Calculated properties

Task: estimate the PW91 result for a freestanding sheet of InTeI (+3% uniaxial strain along a shortest lattice vector).
Answer: calculated lowest direct bandgap 1.835 eV

Task: estimate the PBEsol result for NbTa2TiO8 [No. 44].
Answer: calculated energy band gap 0.0 eV

Task: estimate the LDA result for ordered Hf0.5Ti0.5Ge [No. 38].
Answer: calculated energy band gap 0.0 eV

Q: What does PBE+D3(BJ) give for GaNaCs2F6 [No. 225]?
A: The Hill-averaged shear modulus GH is 19.44 GPa, the Hill-averaged Young's modulus is 50.05 GPa, the elastic tensor component C11 is 56.69 GPa, the elastic tensor component C12 is 30.43 GPa and the elastic tensor component C44 is 25.29 GPa.

Task: estimate the PET-MAD-S 1.6 (machine-learned potential) result for a freestanding sheet of AgSbBr4.
Answer: mean in-plane stiffness (2D Young's modulus) 14.40 N/m

Task: estimate the LDA result for CoNi3Si8 [P4/mmm].
Answer: length of lattice vector a 3.761 Å, lattice parameter c 10.63 Å, calculated density 5.075 g/cm^3 and average nearest-neighbor distance 2.288 Å

Task: estimate the MACE-MPA-0 (machine-learned potential) result for NiPdRu6Si4 [No. 6] (-1.5% biaxial strain in the (001) plane).
Answer: volume per atom 13 A^3/atom

Q: What does LDA give for ordered AlAs0.5Sb0.5 [No. 160] (-0.75% biaxial strain in the (0001) plane)?
A: The relative change in the (0001) interplanar spacing is 0.419 %.

Q: What does PBE give for MoWLa2N6 [No. 25] (at 5 GPa)?
A: The electronic DOS in a window of about ±0.2 eV centered on the Fermi energy is 0.103 states/eV per atom.

Q: What does PBE+D3(BJ) give for BiSb3Te6 [No. 8] (+2% biaxial strain in the (100) plane)?
A: The distance from Sb to its farthest first-shell neighbor is 3.305 Å and the relative change in the (100) interplanar spacing is -2.127 %.

Task: estimate the AM05 result for CrZrHfN3 [No. 107].
Answer: electronic DOS in a window of about ±0.2 eV centered on the Fermi energy 0.338 states/eV per atom, spin polarisation of the electronic states near the Fermi level 3.70 % and max. atomic spin moment ms 2.685 Bohr magnetons

Task: estimate the PBE result for Al2GaInN4 [No. 8] (+4.5% uniaxial strain along [001]).
Answer: volume per atom 12 A^3/atom